First-principles data

We ran PBE+D3(BJ) on rhombohedral Mo2S3Se (#160) (-3% (0001) biaxial strain, out-of-plane dimension fixed) and found that its average nearest-neighbor distance ⟨dNN⟩ is 2.401 Å, its distance from sulfur to the closest atom in its first coordination shell is 2.375 Å and its maximum distance from S to its first-shell neighbors is 2.386 Å. We ran rVV10 on monoclinic Mo2SSeTe2 (#8) (under +6.75% shear between [100] and [010]) and found that its average nearest-neighbor distance ⟨dNN⟩ is 2.565 Å, its distance from tellurium to the closest atom in its first coordination shell is 2.730 Å and its maximum distance from Te to its first-shell neighbors is 2.772 Å. We ran GGA-PBEsol on antifluorite Na2Se (+2% (110) biaxial strain, out-of-plane dimension fixed) and found that its average nearest-neighbor distance ⟨dNN⟩ is 2.952 Å, its distance from sodium to the closest atom in its first coordination shell is 2.952 Å and its maximum distance from Na to its first-shell neighbors is 2.982 Å. We ran GGA-PBEsol on orthorhombic In8P7As (#42) (+2% (001) biaxial strain, out-of-plane dimension fixed) and found that its average nearest-neighbor distance ⟨dNN⟩ is 2.584 Å, its distance from indium to the closest atom in its first coordination shell is 2.577 Å and its maximum distance from In to its first-shell neighbors is 2.655 Å. We ran GGA-PBEsol on rhombohedral Sc2Fe17C3 (#166) (uniaxial strain ∥ [0001]: +2.4%, transverse dimensions constant) and found that its average nearest-neighbor distance ⟨dNN⟩ is 2.030 Å, its distance from iron to the closest atom in its first coordination shell is 1.819 Å and its maximum distance from Fe to its first-shell neighbors is 3.001 Å. When GeS2O6 (P21/c) (on the lattice of GeSe2O6) is calculated with r2SCAN meta-GGA, the average nearest-neighbor distance ⟨dNN⟩ is 1.592 Å and the average S-site bond length (3 nearest neighbors) is 1.556 Å. When orthorhombic InGaPSb (#25) (cell parameters taken from InGaPAs) is calculated with GGA-PBEsol, the average nearest-neighbor distance ⟨dNN⟩ is 2.421 Å and the average Sb-site bond length (4 nearest neighbors) is 2.594 Å. We ran GGA-PBEsol on cubic AgF (#221) (+2% (001) biaxial strain, out-of-plane dimension fixed) and found that its average nearest-neighbor distance ⟨dNN⟩ is 2.591 Å, its distance from fluorine to the closest atom in its first coordination shell is 2.591 Å and its maximum distance from F to its first-shell neighbors is 2.591 Å. When Ga5As4Sb (I-4m2) (on the lattice of Ga5P4Sb) is calculated with GGA-PBEsol, the average nearest-neighbor distance ⟨dNN⟩ is 2.400 Å and the average As-site bond length (4 nearest neighbors) is 2.388 Å. When orthorhombic SnGeSi2O8 (#47) (under +1.5% shear between [100] and [001]) is calculated with GGA-PBE, the average nearest-neighbor distance ⟨dNN⟩ is 1.843 Å, the distance from silicon to the closest atom in its first coordination shell is 1.759 Å and the maximum distance from Si to its first-shell neighbors is 1.970 Å. When tetragonal ScAlO3 (#140) (cell parameters taken from YAlO3) is calculated with GGA-PBEsol, the average nearest-neighbor distance ⟨dNN⟩ is 1.959 Å and the average Sc-site bond length (8 nearest neighbors) is 2.419 Å. We ran GGA-PBE on orthorhombic NaCuH2Se2 (#49) (cell parameters taken from NaCuH2S2) and found that its average nearest-neighbor distance ⟨dNN⟩ is 1.869 Å and its mean first-shell distance at the Se site is 1.502 Å. We ran GGA-PBEsol on tetragonal HfMoS4 (#115) (cell parameters taken from HfZrS4) and found that its average nearest-neighbor distance ⟨dNN⟩ is 2.557 Å and its average Mo-site bond length (4 nearest neighbors) is 2.529 Å. We ran GGA-PBEsol on monoclinic BiPO4 (#14) (cell parameters taken from BiAsO4) and found that its average nearest-neighbor distance ⟨dNN⟩ is 1.696 Å and its average P-site bond length (4 nearest neighbors) is 1.573 Å. When monoclinic Zn10SSe8Te (#8) (-3% (001) biaxial strain, out-of-plane dimension fixed) is calculated with GGA-PBEsol, the average nearest-neighbor distance ⟨dNN⟩ is 2.378 Å, the distance from tellurium to the closest atom in its first coordination shell is 2.521 Å and the maximum distance from Te to its first-shell neighbors is 2.553 Å. We ran GGA-PBEsol on trigonal In2Ga2As3P (#156) (+3% (10-10) biaxial strain, out-of-plane dimension fixed) and found that its average nearest-neighbor distance ⟨dNN⟩ is 2.527 Å, its distance from arsenic to the closest atom in its first coordination shell is 2.526 Å and its maximum distance from As to its first-shell neighbors is 2.707 Å. When orthorhombic LaMnCo (#74) (+3% (001) biaxial strain, out-of-plane dimension fixed) is calculated with GGA-PBE, the average nearest-neighbor distance ⟨dNN⟩ is 2.742 Å, the distance from lanthanum to the closest atom in its first coordination shell is 2.921 Å and the maximum distance from La to its first-shell neighbors is 3.421 Å. We ran GGA-PBEsol on PVO4 (Cmmm) (+2.4% biaxial strain in the (001) plane, other dimensions held) and found that its average nearest-neighbor distance ⟨dNN⟩ is 1.765 Å, its distance from oxygen to the closest atom in its first coordination shell is 1.700 Å and its maximum distance from O to its first-shell neighbors is 1.759 Å. When cubic ScAs (#225) (cell parameters taken from ScSb) is calculated with GGA-PBE, the average nearest-neighbor distance ⟨dNN⟩ is 2.946 Å and the average As-site bond length (6 nearest neighbors) is 2.946 Å. When rhombohedral In2Pd3Ge (#166) (cell parameters taken from Ca2Pd3Ge) is calculated with GGA-PBE, the average nearest-neighbor distance ⟨dNN⟩ is 2.765 Å and the average In-site bond length (16 nearest neighbors) is 3.244 Å. We ran GGA-PBE on LaPt2B (P6222) (+4.5% biaxial strain in the (0001) plane, other dimensions held) and found that its average nearest-neighbor distance ⟨dNN⟩ is 2.417 Å, its distance from lanthanum to the closest atom in its first coordination shell is 3.169 Å and its maximum distance from La to its first-shell neighbors is 3.409 Å. We ran r2SCAN meta-GGA on orthorhombic NbCd (#51) (+1% (001) biaxial strain, out-of-plane dimension fixed) and found that its average nearest-neighbor distance ⟨dNN⟩ is 2.836 Å, its distance from cadmium to the closest atom in its first coordination shell is 2.882 Å and its maximum distance from Cd to its first-shell neighbors is 3.169 Å. We ran GGA-PBEsol on tetragonal HgZnSiSe2S2 (#81) (+3% (110) biaxial strain, out-of-plane dimension fixed) and found that its average nearest-neighbor distance ⟨dNN⟩ is 2.310 Å, its distance from selenium to the closest atom in its first coordination shell is 2.303 Å and its maximum distance from Se to its first-shell neighbors is 2.675 Å. We ran GGA-PBEsol on trigonal HgZnSSe (#156) (+1.6% (0001) biaxial strain, out-of-plane dimension fixed) and found that its average nearest-neighbor distance ⟨dNN⟩ is 2.471 Å, its distance from mercury to the closest atom in its first coordination shell is 2.536 Å and its maximum distance from Hg to its first-shell neighbors is 2.651 Å. When Fe2Co3Ni3 (Pmc21) (+1.8% shear strain between [001] and [010]) is calculated with GGA-PBEsol, the average nearest-neighbor distance ⟨dNN⟩ is 2.445 Å, the distance from cobalt to the closest atom in its first coordination shell is 2.436 Å and the maximum distance from Co to its first-shell neighbors is 2.489 Å. When a sheet of GaN is calculated with GGA-PBEsol, the average nearest-neighbor distance ⟨dNN⟩ is 1.836 Å, the height difference Δz between the highest and lowest atoms is 0.000 Å, the cell parameter a is 3.180 Å and the average Ga-site bond length (3 nearest neighbors) is 1.836 Å. We ran DFT-LDA on trigonal TaTi5C4Si2 (#164) (under +2.25% shear between [1-100] and [11-20]) and found that its average nearest-neighbor distance ⟨dNN⟩ is 2.176 Å, its distance from tantalum to the closest atom in its first coordination shell is 2.187 Å and its maximum distance from Ta to its first-shell neighbors is 2.204 Å. We ran GGA-PBEsol on an isolated sheet of CoCrCl6 (+4% uniaxial strain along the shortest lattice vector) and found that its average nearest-neighbor distance ⟨dNN⟩ is 2.246 Å, its height difference Δz between the highest and lowest atoms is 2.577 Å, its distance from chlorine to the closest atom in its first coordination shell is 2.230 Å, its maximum distance from Cl to its first-shell neighbors is 2.337 Å and its transverse in-plane strain ε_trans is -0.976 %. When orthorhombic RuNiSi2 (#31) (cell parameters taken from RuNiGe2) is calculated with GGA-PBE, the average nearest-neighbor distance ⟨dNN⟩ is 2.424 Å and the average Si-site bond length (8 nearest neighbors) is 2.562 Å. We ran r2SCAN meta-GGA on BaPbHf2O6 (P4/mmm) (+1.8% shear strain between [100] and [001]) and found that its average nearest-neighbor distance ⟨dNN⟩ is 2.232 Å, its distance from oxygen to the closest atom in its first coordination shell is 2.048 Å and its maximum distance from O to its first-shell neighbors is 2.091 Å. When trigonal In4TeSeS2 (#156) (+3% (0001) biaxial strain, out-of-plane dimension fixed) is calculated with PBE+D3(BJ), the average nearest-neighbor distance ⟨dNN⟩ is 2.681 Å, the distance from indium to the closest atom in its first coordination shell is 2.603 Å and the maximum distance from In to its first-shell neighbors is 2.830 Å. When WS3 (Pm-3m) (+4.5% biaxial strain in the (001) plane, other dimensions held) is calculated with r2SCAN meta-GGA, the average nearest-neighbor distance ⟨dNN⟩ is 2.386 Å, the distance from sulfur to the closest atom in its first coordination shell is 2.333 Å and the maximum distance from S to its first-shell neighbors is 2.438 Å.